At the DFT-PBEsol level, HfCoSi in I4/mmm shows a N(E) within ~0.2 eV of E_F of 0.626 states/eV per atom, a Hill shear modulus of 113.3 GPa, a VRH-averaged elastic modulus E of 282.6 GPa, an elastic modulus C11 of 293.1 GPa, an elastic modulus C12 of 142.2 GPa and an elastic modulus C13 of 111.8 GPa.

According to hybrid DFT (HSE06), K2HgTe2(010) in C2/m, No. 12 (7.0 Å thick layer) has an avg. NN distance r_NN of 2.982 Å, a separation of the film's two opposite outermost atomic planes of 3.777 Å and a minimum nearest-neighbour distance of 2.610 Å.

According to DFT-PBEsol, Pb2CGe in R3m, No. 160 has a formation energy from the elements of 1.0 eV/atom.

At the r2SCAN+D3(BJ)-ATM level, Fr2RbLuF6(110) in Fm-3m, No. 225 (13.6 Å thick layer) shows an E_vac − E_CBM of 1.2 eV.